DFT results

r²SCAN+rVV10 run on Rh_Mo in free-standing monolayer 2H-MoTe2 (remark: a lower bound, as the guest's own compounds aren't counted; not checked against measurements) finished: formation energy when neutral (Mo-rich, with Rh from fcc Rh) = 1.23 eV, formation energy when neutral (Te-rich, with Rh from fcc Rh) = 0.57 eV
hybrid DFT (HSE06) run on Ta_W in free-standing monolayer 2H-WSe2 (remark: depends on the cell's size; not checked against measurements) finished: formation energy when neutral (from bcc Ta and bcc W) = -0.70 eV
rev-vdW-DF2 run on substitutional O on the N site (O_N) in freestanding monolayer h-BN (remark: a lower bound, as the guest's own compounds aren't counted; not checked against measurements) finished: formation energy when neutral (B-rich, with O from O2 gas) = -1.20 eV, formation energy when neutral (N-rich, with O from O2 gas) = 1.35 eV
rev-vdW-DF2 run on In on Sn's site in free-standing monolayer SnS (puckered) (remark: a lower bound, as the guest's own compounds aren't counted; not checked against measurements) finished: formation energy when neutral (Sn-rich, with In from solid In) = 0.59 eV, formation energy when neutral (S-rich, with In from solid In) = -0.24 eV
r²SCAN+rVV10 run on Hf on Mo's site in free-standing monolayer 2H-MoS2 (remark: a lower bound, as the guest's own compounds aren't counted; not checked against measurements) finished: formation energy when neutral (Mo-rich, with Hf from hcp Hf) = -0.37 eV, formation energy when neutral (S-rich, with Hf from hcp Hf) = -3.14 eV
rev-vdW-DF2 run on Pb_W in free-standing monolayer 2H-WS2 (remark: the same atoms are lower as another defect; not checked against measurements) finished: formation energy when neutral (from fcc Pb and bcc W) = 6.80 eV
r²SCAN+rVV10 run on free-standing 2H-MoSe2 monolayer containing Re_Mo beside V_Se (remark: a lower bound, as the guest's own compounds aren't counted; not checked against measurements) finished: formation energy when neutral (Mo-rich, with Re from hcp Re) = 2.98 eV, formation energy when neutral (Se-rich, with Re from hcp Re) = 1.95 eV
hybrid DFT (HSE06) run on lateral Se divacancy within one Se sublayer of suspended monolayer InSe (remark: not checked against measurements) finished: formation energy when neutral (from solid Se) = 4.94 eV, formation energy when neutral (In-rich) = 2.36 eV, formation energy when neutral (Se-rich) = 4.94 eV
rev-vdW-DF2 run on F adatom on freestanding monolayer 1T-HfS2 (remark: depends on the cell's size; not checked against measurements) finished: formation energy when neutral (from F2 gas) = -1.81 eV